We ran HSE06 on r2SCAN geometries on an In atom (with a share of the trapped electrons; neighbours O at 2.12, 2.21, 2.24 and 2.42 Å; nearest metal In at 2.77 Å; 4.03 Å from the defect) at interstitial H (charge -1; as a hydroxyl; nearest metals Zn at 2.4 Å, Zn at 2.4 Å, Ga at 2.5 Å, In at 2.9 Å and Ga at 2.9 Å) in amorphous InGaZnO4 of low density (5.53 g/cm³) (remark: such values missed their lab check, which had only other elements; a learned potential made the glass; metals trap two of the electrons, and in HSE06 such forms are almost never as stable as charge +1; includes a lasting rearrangement of the glass) and found that its indium-115 quadrupolar coupling C_Q is -363 MHz and its asymmetry parameter η of the electric field gradient tensor is 0.14.
When AlMe3 adsorbed on dried amorphous SiO2, with strained, exposed Si and 1.4 free OH per nm² (molecular adsorbate, areal density 0.69 nm⁻²) is calculated with RPA+rSE@PBEsol//r2SCAN+rVV10 (remark: not checked against measurements; partly dissociated, with a bond stretched by over 18%; one small patch, and a learned potential made the glass; counts from the monomer, though the vapour can be largely dimers; the surface is metastable, as it has a lower form; at best metastable, as a reacted form is lower in r2SCAN+rVV10), the adsorption energy E_ads (negative = exothermic) is -1.45 eV.